Computed values

magnesium cadmium antimonide (Mg3CdSb8) (C222, orthorhombic), temperature: 300 by Boltzmann equation in r2SCAN+rVV10 => average κL at room temperature (BTE, r2SCAN) 2.12 W/(m·K), κ_lat along the lowest-conductivity axis (T = 300 K, BTE, r²SCAN) 1.59 W/(m·K), κL,max/κL,min at room temperature (r2SCAN, BTE) 1.64, average phonon linewidth-to-frequency ratio at room temperature from the Boltzmann transport equation with r2SCAN 1.32 %, wave-like tunneling fraction of the lattice thermal conductivity at room temperature from the Boltzmann transport equation with r2SCAN 3.52 %
AgInTeSe (Pna21, orthorhombic) by r2SCAN+rVV10 with the gap of HSE06, with independent particles => extinction coefficient k of the film at 248 nm 1.60, film refractive index at 248 nm 2.66
beryllium molybdenum nitride (BeMoN2) (P63mc, hexagonal), (10-11) face by r2SCAN+rVV10 (remark: may be polar) => γ_surf 2.96 J/m2
magnesium cadmium antimonide (MgCd2Sb2) (P-3m1, trigonal) by r2SCAN+rVV10 => atomic volume 26.3 Å3/atom